{"compound": "Pt2BeS3", "space_group": "I-4m2", "system": "temperature: 300, mass of: Pt, mass: 65.4", "method": "Boltzmann equation in r2SCAN, with Pt's mass set to 65.4", "mean lattice thermal conductivity at 300 K by the Boltzmann equation in r2SCAN, with one element's mass changed [W/(m K)]": 64.01, "lattice thermal conductivity in its best direction at 300 K by the Boltzmann equation in r2SCAN, with one element's mass changed [W/(m K)]": 79.28, "lattice thermal conductivity in its worst direction at 300 K by the Boltzmann equation in r2SCAN, with one element's mass changed [W/(m K)]": 33.48, "ratio of the best direction's lattice thermal conductivity to the worst's at 300 K by the Boltzmann equation in r2SCAN, with one element's mass changed": 2.37, "mean lattice thermal conductivity with one isotope of each element at 300 K by the Boltzmann equation in r2SCAN, with one element's mass changed [W/(m K)]": 65.13, "mean width of the phonons, as a share of their frequency, at 300 K by the Boltzmann equation in r2SCAN, with one element's mass changed [%]": 0.29}
{"compound": "Zr2SiSe", "space_group": "P6_3/mmc", "system": "spin-orbit: if heavy", "method": "r2SCAN", "resistivity at 300 K of a square wire 8 nm wide in r2SCAN, with any correction for spin-orbit coupling [μΩ cm]": 52.4}
{"compound": "Ta3TiBa4O12", "space_group": "P4/mmm", "method": "r2SCAN", "magnetic moment [μB/atom]": 0.03}
{"compound": "Be18CuBSe20", "space_group": "P-42m", "method": "HSE06", "computed band gap [eV]": 3.02}
{"compound": "TiNb2Cu", "space_group": "R-3m", "method": "r2SCAN", "bulk modulus [GPa]": 151}
{"compound": "TiNb2", "space_group": "P21/m", "method": "r2SCAN+rVV10", "density [g/cm³]": 7.38, "energy above competing phases [meV/atom]": 26, "cohesive energy [eV/atom]": 6.13, "states at Fermi level [per eV per atom]": 1.28}
{"compound": "TiMgNd2O6", "space_group": "P2_1/c", "method": "r2SCAN+rVV10", "remark": "4f moments left out", "magnetic moment [μB/atom]": 0.00}
{"compound": "ZnPd3Ca2", "space_group": "R-3m", "system": "(0001) face", "method": "r2SCAN", "surface energy [J/m2]": 1.13}
{"compound": "W3SnO9", "space_group": "P6/mmm", "method": "r2SCAN", "formation energy [eV/atom]": -2.12}
{"compound": "SnHf2B", "space_group": "P6_3/mmc", "system": "spin-orbit: if heavy", "method": "the bands' velocities (r2SCAN, with PBEsol's spin-orbit correction)", "plasma energy in r2SCAN [eV]": 4.20}
{"compound": "AlTi2HfB8", "space_group": "P6/mmm", "system": "spin-orbit: if heavy", "method": "the Boltzmann equation for a metal (on r2SCAN's electron-phonon coupling, with PBEsol's spin-orbit correction)", "phonon-limited resistivity at 300 K [μΩ cm]": 13.17, "phonon-limited resistivity at 300 K along the best direction in r2SCAN, with any correction for spin-orbit coupling [μΩ cm]": 12.50, "ratio of the highest to the lowest resistivity by direction in r2SCAN, with any correction for spin-orbit coupling": 1.18, "mean free path of electrons at 300 K in r2SCAN, with any correction for spin-orbit coupling [nm]": 16.7, "Drude lifetime of the electrons at 300 K in r2SCAN, with any correction for spin-orbit coupling [fs]": 25.5, "resistivity at 300 K of a square wire 8 nm wide in r2SCAN, with any correction for spin-orbit coupling [μΩ cm]": 31.5}
{"compound": "Al2Zr3O12B2", "space_group": "R-3", "method": "r2SCAN", "volume [Å³/atom]": 10.4}